Calculated properties

* ScIrRuB2 in I-4m2: r²SCAN ρ_calc 9.790 g/cm^3, avg. NN distance rNN 2.246 angstrom, unit cell dimension a 3.825 angstrom, unit cell dimension c 8.343 angstrom, average Ru-site bond length (4 nearest neighbors) 2.199 angstrom